| Crystal | Case | Theory | Total mass-weighted distortion ΔQ (0/-1) [amu^½ Å] | ΔR_max between charge states 0 and -1 [Å] |
|---|---|---|---|---|
| beta-Si3N4 | Zr(Si) center, net spin 0 μB at charge 0 and 1 μB at charge -1 | HISS | 1.77 | 0.15 |